Calculated properties

Crystal  Space group  Functional  Result
MgMnMo2N4  P2/c  r²SCAN  effective hole mass along a direction tilted 15° from the normal to the a–b plane 0.82 m_e; valence-band hole effective mass at an angle of 15° to a 1.7 m_e; mh* along b 2.2 m_e
K2ZnPu3O12  P-1  r²SCAN  mh* at 11° from [10−1] 12 m_e